DFT results

According to LAK on r2SCAN geometries, an O atom (bonded to 2 In and 1 Ga at 1.86 to 2.31 Å) in non-crystalline InGaZnO$_4$ (undefected host, quenched structure no. 3) (remark: such values missed their lab check; a learned potential made the glass) has a quadrupole coupling C_Q of ¹⁷O of 3.45 MHz.